First-principles data

Compound & Case & Method & Frozen-ion piezoelectric stress coefficient e33 [C m⁻²] & Ionic contribution to the piezoelectric coefficient e33 [C m⁻²] & Clamped-ion elastic stiffness C33 [GPa] \\
\hline
Na-substituted wurtzite ZnO, 8.33% on cation sites, with 4.17% of O sites vacant to compensate & single-domain, fully relaxed Zn$_{44}$Na$_4$O$_{46}$ supercell, one special quasi-random structure & r2SCAN+rVV10 & -0.57 & 1.77 & 285 \\
polar orthorhombic (Pca21) HfO2 with N on 3.12% of the anion sites and compensating vacancies on 1.56% of the O sites & (001) film at -2% biaxial strain, Hf32O61N2 cell, single domain, axis 1 the long one and 3 along the polarization as counted from fluorite & r2SCAN+rVV10 & 0.64 & -1.18 & 476 \\
polar orthorhombic (Pca21) ZrO2 with Sn on 6.25% of the cation sites & (111) film at +2% biaxial strain, one quasi-random Zr30Sn2O64 cell, single domain, axis 1 the long one and 3 along the polarization as counted from fluorite & r2SCAN+rVV10 & 0.60 & -2.66 & 412 \\